Computed values

- I-43m Ca4Al6O13(100) on F-43m InAs(100): r2SCAN+rVV10 interfacial work of separation 0.767 J m-2, shortest distance across the interface 2.16 Å, interfacial dipole energy 0.00994 eV
- Pnnm FeSe2(101) on P21/c As2Se3(010): r2SCAN+rVV10 interfacial work of separation 0.379 J m-2, shortest distance across the interface 2.77 Å, interfacial dipole energy 0.134 eV
- Ru3Ir in contact with HfO2: r2SCAN (remark: a learned potential made the glass; this method failed a lab check: effective work function on HfO₂) WF_eff 4.46 eV
- GaAs0.5P0.5–AlAs heterointerface (substrate: GaAs(001)): HSE06 with spin–orbit coupling electron barrier from GaAs0.5P0.5 into AlAs -0.198 eV, hole barrier from GaAs0.5P0.5 into AlAs 0.435 eV, computed bandgap of GaAs0.5P0.5 1.73 eV, computed bandgap of AlAs 1.97 eV
- R-3m Ba3As2O8(01-15) on I-42d CuInSe2(103): r2SCAN+rVV10 interfacial work of separation 0.889 J m-2, shortest distance across the interface 2.21 Å, interfacial dipole energy -1.64 eV
- InAs0.6875P0.3125/Cd0.875Mg0.125S0.8125Se0.1875 on InP(110): HSE06 with spin–orbit coupling (remark: this method failed a lab check: barrier for electrons) electron barrier from InAs0.6875P0.3125 into Cd0.875Mg0.125S0.8125Se0.1875 0.139 eV
- Fm-3m Al(100) on top of P4/nmm WO3(001): r2SCAN+rVV10 shortest distance across the interface 1.77 Å, interfacial dipole energy -1.52 eV
- Fm-3m LaSb(100) on top of R-3 CaSnO3(0001): r2SCAN+rVV10 (remark: this method failed a lab check: work of separation) interfacial work of separation 0.688 J m-2